Calculated properties

With MS-PBEl, we obtain for NiZnGa (P4₂/mmc) a near-Fermi-level density of states (DOS, window half-width ≈ 0.4 eV) of 0.368 states/eV per atom.
Calculations on an Ag_Ir center in MoIr₂Al (P4/mmm) (1/16 substitution) with SG4 yield a near-Fermi-level density of states (DOS, window half-width ≈ 0.4 eV) of 0.409 states/eV per atom.
Calculations on a neutral V_La center in LaMnRuP₂ (I-4m2) (25-atom supercell) with TM yield a near-Fermi-level density of states (DOS, window half-width ≈ 0.4 eV) of 0.776 states/eV per atom.
Calculations on Cu substituting for Fe in Y2FeZnC (P4/mmm) (1 in 6) with WC yield a near-Fermi-level density of states (DOS, window half-width ≈ 0.4 eV) of 0.562 states/eV per atom.
With r2SCAN+D3(BJ), we obtain for BaInP (P4/nmm) a near-Fermi-level density of states (DOS, window half-width ≈ 0.4 eV) of 0.241 states/eV per atom.
Calculations on Ca₃Cu₃Ga₆SnSi₂ (C2) with N12 yield a near-Fermi-level density of states (DOS, window half-width ≈ 0.4 eV) of 0.233 states/eV per atom.
With DFT-r2SCAN, we obtain for Hf₂FePdCu₂Al₂ (Pmm2) a near-Fermi-level density of states (DOS, window half-width ≈ 0.4 eV) of 0.430 states/eV per atom and a largest on-site spin moment of 1.960 μB.
With SG4, we obtain for a neutral V_Mg center in SrMg₄Pd₂ (P4₂/mnm) (28-atom supercell) a near-Fermi-level density of states (DOS, window half-width ≈ 0.4 eV) of 0.438 states/eV per atom.